r²SCAN+rVV10 gives a surface Ru atom (bonded to 9 Ru, and to O of the adsorbate; 0.1 Å above the adsorbate-free surface's top heavy atom; one of 3 alike) beside adsorbed atomic O on bare Ru(0001) (coverage 0.99 per nm²) a smallest bonded Ru–Ru distance of 2.58 angstrom, a largest bonded Ru–Ru distance of 2.87 angstrom and a d(Ru–O_ads) of 1.98 angstrom.